First-principles data

crystal & symmetry & case & theory & remark & result \\
\hline
tetragonal niobium nickel silicide (Nb4NiSi) & P4/mcc & - & r2SCAN meta-GGA & - & shear modulus 111 GPa; Young's modulus 280 GPa \\
hexagonal molybdenum nickel phosphide (MoNiP2) & P63/mmc & - & r2SCAN meta-GGA & - & shear modulus 117 GPa; Young's modulus 294 GPa \\
trigonal aluminum vanadium tungsten oxide (Al15VW8O48) & P312 & - & HSE06 hybrid DFT & - & formation energy -2.62 eV/atom \\
W7Mo24Ge & Fm-3m & (331) surface & r2SCAN meta-GGA & - & surface energy 3.24 J/m2 \\
hexagonal lutetium indium oxide (LuInO3) & P63cm & - & the study of doping limits (r²SCAN, against HSE06's band edges) & - & n-type doping limit below the conduction-band bottom -1.05 eV; p-type doping limit above the valence-band top 0.94 eV \\
hexagonal Ni-Sn compound Ni2Sn(0001) surface & P63/mmc & slab: large & RPBE & - & adsorption energy of H by RPBE -0.06 eV; adsorption energy of S by RPBE -1.20 eV; adsorption energy of H less that of S by RPBE 1.14 eV \\
orthorhombic cobalt boride (Co5B16) & Pmma & - & r2SCAN meta-GGA & - & density 5.17 g/cm³; energy above competing phases 30 meV/atom; cohesive energy 5.95 eV/atom; states at Fermi level 0.20 per eV per atom \\
orthorhombic SiS & Cmc21 & - & G₀W₀@r²SCAN & - & calculated least direct gap by G0W0 with spin-orbit coupling 1.26 eV; calculated excess of the least direct gap over the band gap by G0W0 with spin-orbit coupling 0.10 eV \\
tetragonal potassium sodium tin selenide (K3NaSn3Se8) & P4/nbm & - & r2SCAN meta-GGA & - & formation energy -0.92 eV/atom \\
SrCa2Ag & Cmcm & (010) surface & r2SCAN meta-GGA & on (010), next to Ca & energy of NH3's fragments side by side in r2SCAN -1.87 eV \\
pre-perovskite PbTiO3 & - & - & r²SCAN+U & - & mass that the first step gives off as O2 3.5 % \\
orthorhombic Sc24Zn12SiN12 & Amm2 & spin-unpolarized & r2SCAN meta-GGA & - & density 4.64 g/cm³; cohesive energy 4.80 eV/atom; states at Fermi level 0.469 per eV per atom \\
triclinic AgIn8(PF6)7F6 & P1 & - & r2SCAN meta-GGA & - & shear modulus 3 GPa; Young's modulus 9 GPa \\
monoclinic Bi2W3O10(TeO3)2 & C2/c & - & r2SCAN meta-GGA & - & shear modulus 41 GPa; Young's modulus 100 GPa \\
orthorhombic copper ruthenium oxide (CuRuO4) & Pnc2 & (001) surface plane & r2SCAN meta-GGA & - & adsorption energy of whole H2 in r2SCAN -0.07 eV \\
tetragonal copper cadmium chromium oxide (Cu16Cd7CrO32) & I-4 & - & r²SCAN+U & - & density 6.70 g/cm³; energy above competing phases 58 meV/atom; states at Fermi level 0.11 per eV per atom \\
monoclinic Ca2(O2)F2 & C2/m & - & r2SCAN meta-GGA & - & net magnetic moment 0.00 μB/atom \\
YAP (YAlO3) & - & - & HSE06 hybrid DFT & - & calculated least direct gap 7.35 eV \\
monoclinic barium gallium arsenide (BaGa2As2) & P21/c & - & the study of doping limits (r²SCAN, against HSE06's band edges) & - & n-type doping limit below the conduction-band bottom 0.22 eV; p-type doping limit above the valence-band top -0.44 eV; lower doping limit -0.44 eV \\
orthorhombic silver sulfide (Ag2S3) & Fdd2 & arsenic incorporated on the sulfur sublattice & r²SCAN+rVV10, against HSE06's band edges & - & defect's donor level, below the conduction-band bottom 1.56 eV; defect's acceptor level, above the valence-band top 0.52 eV; defect's deepest level, from the nearer band edge 0.52 eV; peak of the defect's emission 1.04 eV; defect's classical barrier to capture 1.70 eV \\
Ta3GaC & Cmcm & temperature: 1600 & PET-MAD & - & difference between the largest and the smallest expansion along the cell's axes, from 300 K to 1600 K, in dynamics under a universal potential 8.6 10⁻⁶/K \\
orthorhombic In5As3Se3 & Pmm2 & - & HSEsol & - & net magnetic moment 0.00 μB/atom \\
monoclinic cesium copper sulfide (CsCu3S2) & C2/m & - & r2SCAN meta-GGA & - & net magnetic moment 0.00 μB/atom \\
rhombohedral MgB9N & R-3m & cobalt incorporated on the boron sublattice & the study of a defect (r²SCAN, along one configuration coordinate) & - & width of the defect's emission band at half its height, at 300 K 0.40 eV; defect's Huang-Rhys factor 5.4 \\